According to PBEsol ΔSCF on r2SCAN+rVV10 geometries, a surface Zr atom (bonded to 6 O, and to C of the adsorbate; 1.4 Å below the adsorbate-free surface's top heavy atom) beside intact adsorbed GaMe3 on bare monoclinic ZrO2(-111) (coverage 0.75 per nm²) (remark: its lab check passed, but had no case like this; its calibration, in a metal, may not carry over; less sure for a transition metal in a compound) has a Zr 3d5/2 binding energy (referenced to the vacuum level of the adsorbate-free surface, calibrated to one measured line) of 186.58 eV.